Simulation summary

We ran rMS-RPBEl on C<sub>14</sub>H<sub>14</sub>Cl<sub>2</sub>N<sub>2</sub>OZn [P-1] (remark: doubtful: it includes the strain energy of another functional's geometry) and found that its ΔE<sub>f</sub> is -0.17 eV/atom.

We ran PET-MAD-S 1.6 (machine-learned potential) on CuGa<sub>2</sub>PSe<sub>2</sub> [I-4m2] and found that its ΔE<sub>f</sub> is -0.55 eV/atom.

When Fe<sub>4</sub>CoPdAu<sub>2</sub> [I4/mmm] is calculated with PET-OMat-S (machine-learned potential), the ΔE<sub>f</sub> is 0.09 eV/atom.

We ran r²SCAN+rVV10 on Nb<sub>4</sub>CrOsB<sub>4</sub> [P4/m] and found that its ΔE<sub>f</sub> is -0.67 eV/atom.